First-principles data

* Al1 Co1 Mn2 (P4mm, no. 99): r2SCAN magnetisation 0.37 T, spin polarisation at Fermi level 55 %; vs experimental value: Al1 Co1 Mn2 (inverse Heusler, F-43m): saturation moment per atom = 0.5 μB
* K2 Pa2 Te6 U1 (C2/m, no. 12): r2SCAN+rVV10 magnetisation 0.17 T, spin polarisation at Fermi level 100 %
* Co1 In2 Sc3 (P4/mmm, no. 123): r2SCAN magnetisation 0.045 T, spin polarisation at Fermi level 18 %
* In2 Mn1 S6 Ti2 (C2/m, no. 12): r2SCAN magnetisation 0.25 T, spin polarisation at Fermi level -16 %
* Ga2 Nb1 Ni9 (P4/mmm, no. 123): r2SCAN magnetisation 0.067 T, spin polarisation at Fermi level -72 %
* Fe2 Ni1 Pd1 (P4/mmm, no. 123): r2SCAN magnetisation 1.64 T, spin polarisation at Fermi level -54 %
* O6 Pd1 Pu1 Sr2 (R-3, no. 148): r2SCAN+U magnetisation 0.34 T
* Ra2Cu(OH)6 (P21/c): r2SCAN+U magnetisation 0.067 T
* Br6 Np1 Sr1 (C2/m, no. 12): r2SCAN+rVV10 magnetisation 0.12 T
* Al1 Mn2 Ta1 (Fm-3m, no. 225): r2SCAN magnetisation 0.92 T, spin polarisation at Fermi level 9 %
* Co1 Ni1 Ti1 (P-3m1, no. 164): r2SCAN magnetisation 0.37 T, spin polarisation at Fermi level 13 %
* Ba2 N2 Ni3 (Aea2, no. 41): r2SCAN magnetisation 0.10 T, spin polarisation at Fermi level 5 %
* F1 O5 V3 (Pm, no. 6): r2SCAN+U magnetisation 0.51 T
* C8H18Cl3FeN2O6 (C2): r2SCAN+U+rVV10 magnetisation 0.16 T
* RbMgNpBr6 (P-31c): r2SCAN+rVV10 magnetisation 0.14 T
* Cr1 Ga2 Sc6 (P-62m, no. 189): r2SCAN magnetisation 0.070 T, spin polarisation at Fermi level -59 %